Simulation summary

Calculations on BiNiZr (space group Cmcm) with HSE06+D3(BJ) (remark: doubtful: it includes the strain energy of another functional's geometry) yield a formation enthalpy of -0.43 eV/atom. With rev-vdW-DF2, we obtain for a (001)-oriented surface of foordite (tin niobate) (t$_{film}$ = 11.1 Å) an electron affinity of 4.59 eV. With HSE06, we obtain for Ge on the Sn site in Bi$_2$Ga$_2$Sn (space group I4/mmm) (site fraction 1/5) a substitution energy of 0.34 eV. Calculations on AsSc$_3$Te(010) surface (space group P2$_1$/m) (t$_{film}$ = 5.9 Å) with r²SCAN yield an average distance from each atom to its closest neighbor of 2.755 Å, a film thickness t from the outermost nuclear positions of 4.147 Å and a minimum interatomic distance of 2.646 Å. With HSE06, we obtain for La$_2$Sc(10$\bar{1}$0) surface (space group R32) (t$_{film}$ = 5.3 Å) (remark: doubtful: it includes the strain energy of another functional's geometry) a surface energy per unit area of 0.82 J/m^2. With HISS, we obtain for an isolated sheet of PtTe$_2$ (platinum ditelluride) an electron affinity of 3.96 eV. Calculations on S on the As site (site 1 of 2) in Al$_7$As$_2$InP$_6$ (space group Cm) (site fraction 1/4) with r2SCANh (remark: doubtful) yield a net spin magnetisation per cell of 0.000 Bohr magnetons and a maximum site-projected spin moment of 0.000 Bohr magnetons. With PET-OMAD-S (machine-learned potential), we obtain for a neutral La vacancy (next to 2 As, 1 Ge and 3 Te) in La6Ge2AsTe3 (space group P-1) (36-atom cell, from the pure elements) a formation enthalpy of 3.22 eV. Calculations on Pb on the Ga site in Ga$_2$LaPd$_5$Y (space group P4/mmm) (site fraction 1/8) with SG4 yield a DOS near E$_F$ (about ±0.4 eV) of 0.487 states/eV per atom. Calculations on CoNi$_3$Pd$_4$ (space group P3m1) with GGA-PBEsol yield an aggregate shear-wave velocity V$_S$ of 2.602 km s⁻¹ and a θ$_D$^el of 373.1 K. Calculations on Hg$_2$SSe(110) surface (space group I$\bar{4}$2d) (t$_{film}$ = 12.7 Å) with PBEsol+D3(BJ) yield a valence band maximum below the vacuum level of 5.41 eV. Calculations on BiLuO$_2$ (space group R$\bar{3}$m) with r²SCAN yield a formation enthalpy of -2.60 eV/atom.